{"formula": "WRu5", "sg": "P-62m", "case": "(10-10) surface, 16.3 Å film", "xc": "r2SCAN meta-GGA", "work function [eV]": 4.4}
{"formula": "LaYO2 (lanthanum yttrium oxide)", "sg": "R-3m", "case": "(11-20) face, 13.4 Å thick", "xc": "rVV10", "work function [eV]": 2.6}
{"formula": "In2AlSb3 (indium aluminum antimonide)", "sg": "Pmmn", "case": "(010) face, 11.7 Å thick", "xc": "r2SCAN-L", "work function [eV]": 4.1}
{"formula": "Fe-Ga-Al compound Fe7GaAl4", "sg": "P-3m1", "case": "(10-10) face, 7.0 Å thick", "xc": "mBEEF", "remark": "doubtful: the cells may differ in a second way, such as a distortion that only some of them made, so their differences needn't come from the stated change", "work function [eV]": 4.5}
{"formula": "Pd-Cu-In compound Pd4CuIn", "sg": "C2/m", "case": "(100) face, 12.5 Å thick", "xc": "r2SCAN meta-GGA", "work function [eV]": 4.4}
{"formula": "Ti6CuTe2 (titanium copper telluride)", "sg": "P-62m", "case": "(10-10) face, 12.2 Å thick", "xc": "DFT (PBEsol)", "work function [eV]": 3.8}
{"formula": "MgZr", "sg": "P4/nmm", "case": "(100) surface, 9.2 Å film", "xc": "DFT (PBEsol)", "work function [eV]": 3.5}
{"formula": "W-Mo compound W6Mo", "sg": "I4/mmm", "case": "(001) face, 11.0 Å thick", "xc": "WC", "work function [eV]": 3.7}
{"formula": "SrLaZn2Si2", "sg": "P-3m1", "case": "(11-20) surface, 6.3 Å film", "xc": "DFT (PBEsol)", "work function [eV]": 3.7}
{"formula": "Mg2Si (magnesium silicide)", "sg": "P-62m", "case": "(10-10) face, 18.2 Å thick", "xc": "rev-vdW-DF2", "work function [eV]": 3.9}
{"formula": "Ca3Pd2As4 (calcium palladium arsenide)", "sg": "C2/m", "case": "(001) face, 16.1 Å thick", "xc": "DFT (PBEsol)", "work function [eV]": 4.2}
{"formula": "Sc6Ge2PTe3 (010)", "sg": "C2/m", "case": "17.7 Å thick", "xc": "DFT (PBEsol)", "work function [eV]": 4.0}
{"formula": "Ta-Rh-Al compound TaRhAl2", "sg": "P4/mmm", "case": "(110) face, 8.3 Å thick", "xc": "r2SCAN meta-GGA", "work function [eV]": 4.4}
{"formula": "AuCu3In", "sg": "Imma", "case": "(001) surface, 6.4 Å film", "xc": "DFT-LDA", "work function [eV]": 4.4}
{"formula": "YPt2Al", "sg": "P63/mmc", "case": "(11-20) surface, 10.8 Å film", "xc": "r2SCAN meta-GGA", "work function [eV]": 3.9}
{"formula": "Ta2AuAl", "sg": "I4/mmm", "case": "(100) surface, 9.7 Å film", "xc": "r2SCAN+SOC", "work function [eV]": 4.3}